Calculated properties

B3 Ba4 N6 Na1 [No. 229], C(N) center, 1 out of 12 by optB86b-vdW (remark: doubtful: it includes the strain energy of another functional's geometry) -> energy of substitution 4.0 eV
Ra2YOsO6 [Fm-3m], Ba substituting for Ra, 1 in 8 by PBEsol (remark: not the ground state) -> energy of substitution -0.3 eV